Simulation summary

Ta₂MoN₃ in P6̄m2, no. 187 / DFT (LDA) / ΔEf -1.31 eV per atom
VMo₂B₆ in R3̄m, no. 166 / DFT (r2SCAN) (remark: doubtful: it includes the strain energy of another functional's geometry) / ΔEf -0.42 eV per atom
RhPtRuAl3 in P4mm / DFT (r2SCAN) / ΔEf -1.03 eV per atom
MoRhAl2 in P4/mmm / DFT-PBE / ΔEf -0.49 eV per atom
BaAlGeH in P3m1, no. 156 / DFT (LDA) / ΔEf -0.62 eV per atom
CsInSe₂ in I4/mcm, no. 140 / DFT (LDA) / ΔEf -0.93 eV per atom
NiCuAl in I4mm, no. 107 / BLYP / ΔEf -0.33 eV per atom
titanium dioxide-II in Pbcn, no. 60 / DFT (LDA) (remark: doubtful: it includes the strain energy of another functional's geometry) / ΔEf -3.40 eV per atom; vs experimental value: TiO2 (phase not stated): formation enthalpy -939.7 kJ/mol, or -3.246 eV/atom (298.15 K)
BaSrMg4Sb4 in C2/m / DFT (LDA) (remark: doubtful: it includes the strain energy of another functional's geometry) / ΔEf -0.80 eV per atom
Sc₂Al₅Rh in I4/mmm, no. 139 / PET-OMAD-S (machine-learned potential) / ΔEf -0.56 eV per atom
Hf₂CN in P6̄m2, no. 187 / DFT (LDA) / ΔEf -1.62 eV per atom
LuNi₂Ga₂ in I4/mmm, no. 139 / DFT-PBEsol / ΔEf -0.54 eV per atom
LuRu₂Si₂ in I4/mmm, no. 139 / DFT-PBEsol / ΔEf -0.89 eV per atom
AlB2-type titanium diboride in P6/mmm, no. 191 / MACE-MPA-0 (machine-learned potential) / ΔEf -1.06 eV per atom; vs experimental value: formation enthalpy -323.8 kJ/mol (298 K)
TiSiC₂ in P3m1, no. 156 / DFT-PBEsol / ΔEf -0.11 eV per atom
NbRuAl₂ in I4̄m2, no. 119 / r2SCAN+SOC / ΔEf -0.41 eV per atom